## gaseous 1,2,4,5-C6H2F4, name: 1,2,4,5-tetrafluorobenzene
binary-encounter-Bethe (BEB) theory on G0W0 levels//ωB97X-D3(BJ) results
remark: not checked against measurements
70 eV total electron ionisation (EI) cross-section: 14.7 Å²
100 eV total electron ionisation (EI) cross-section: 15.3 Å²
200 eV total electron ionisation (EI) cross-section: 13.3 Å²
500 eV total electron ionisation (EI) cross-section: 8.42 Å²
1000 eV total electron ionisation (EI) cross-section: 5.27 Å²

## shorted MIM capacitor with a wurtzite AlN(0001) dielectric and Pt(111) electrodes, 8 cation planes thick, fcc Pt strained to fit the film, abrupt single-domain model, with 1 N added for each outermost cation at its top interface, polarized toward the top interface
TASK on r2SCAN+rVV10 geometries results
remark: the same calculation in HSE06 missed its lab check; an electrode reconstructed
n-type Schottky barrier with polarisation pointing away from the interface: 4.33 eV
electron barrier height for polarization directed toward the interface: 3.11 eV
depth of the valence-band maximum below the electrode Fermi level (P away from the interface): 1.65 eV
hole barrier height for polarization directed toward the interface: 2.86 eV

## Al3Sc (Pm-3m), free-standing 1.3 nm thick (110) film, 9 atomic layers, both faces Al-terminated, with 4.2 N atoms/nm² adsorbed in an ordered layer on the top face
RPBE on rescaled r2SCAN geometries results
N(E$_{F}$) per atom of the conductor: 0.408 states/(eV atom)

## Ni at the coincidence interface of Rh(111) with Si-terminated 3C-SiC(111), substituting for Rh 1.0 Å from the interface plane, one solute atom per 0.75 nm², matched at 4:3 surface cells, rotated by 30°, SiC strained by 0.7% and 0.7%
DFT-r2SCAN results
remark: not checked against measurements; an idealized interface, with no sites tried inside the SiC
dopant or impurity segregation energy, bulk Rh substitutional site as zero (negative if trapped): -0.10 eV